crystal; theory; remark; result
Ti₃In on amorphous HfO₂; DFT-r2SCAN; "a learned potential made the glass; this method failed a lab check: effective work function on HfO₂"; effective work function 3.659 eV
Fm-3m Ir2P(110) on Fd-3m Bi2Sn2O7(110); r2SCAN+rVV10 with HSE06 band edges; this method failed a lab check: a barrier's change between two metals on one substrate; hole barrier 2.31 eV
ZnMgSe (Zn content 31.25%)/CdSTe (Te content 6.25%) heterojunction (substrate: InP(001)); HSE06+SOC; -; "electron barrier from the first layer into the second -0.933 eV; hole barrier from the first layer into the second -0.272 eV; calculated first layer's gap 2.995 eV; calculated second layer's gap 1.790 eV"
F-43m SiC(110) on I-43d Bi4Ge3O12(110); r2SCAN+rVV10 with HSE06 band edges; -; valence offset (film less substrate) 1.67 eV
film of ZrN on AlGaN₂(101̄0); DFT-r2SCAN; -; interface energy 0.41 J/m²
CaF₂(110) on PrAlO₃(101̄4); r2SCAN+rVV10; -; "work of separation 1.06 J/m²; shortest distance across 2.25 Å; interface dipole -1.90 eV"
amorphous Hf₀.₉Mg₀.₁O₁.₉ in contact with Ge; r2SCAN with hybrid band edges; "a learned potential made the glass; this method failed its lab check"; "electron barrier 2.635 eV; hole barrier 2.74 eV"
F-43m TiPtGe(100) on Pnnm RuAs2(101); r2SCAN+rVV10; -; "work of separation 2.72 J/m²; shortest distance across 2.51 Å; interface dipole -0.35 eV"
Al0.5625Ga0.4375As/Al0.9375Ga0.0625As on GaAs0.9375Sb0.0625(001); HSE06+SOC; -; "electron barrier from the first layer into the second -0.183 eV; hole barrier from the first layer into the second 0.226 eV; calculated first layer's gap 1.924 eV; calculated second layer's gap 1.967 eV"
P-4m2 InGaP2(112) [zincblende (110)] on P-4m2 InGaSb2(100) [zincblende (110)]; r2SCAN+rVV10; -; "work of separation 0.73 J/m²; shortest distance across 2.55 Å; interface dipole 0.38 eV"
PbHfO₃/BiInO₃ heterojunction (substrate: BiInO₃(001)); a dielectric-dependent hybrid+SOC; -; "hole barrier from the first layer into the second 0.018 eV; calculated first layer's gap 3.618 eV; calculated second layer's gap 3.432 eV"
film of LaPt₂ on AlGaN₂(0001); DFT-r2SCAN; -; interface energy 1.28 J/m²
PbBrF(001) on tetragonal HfO₂(001); r2SCAN+rVV10; -; "work of separation 0.22 J/m²; shortest distance across 3.05 Å; interface dipole -0.18 eV"
1L-PtSeS/1L-WSeS; r2SCAN+rVV10 with HSE06 band edges; this method failed a lab check: barrier for holes; hole barrier from the lower sheet into the upper 0.780 eV
film of ScNi₂ on 4H-SiC(0001̄); DFT-r2SCAN; -; interface energy 1.07 J/m²
AlTi on amorphous ZrO₂; DFT-r2SCAN; a learned potential made the glass; "work function of the parted electrode 3.744 eV; unrelaxed work of separation 2.911 J/m²"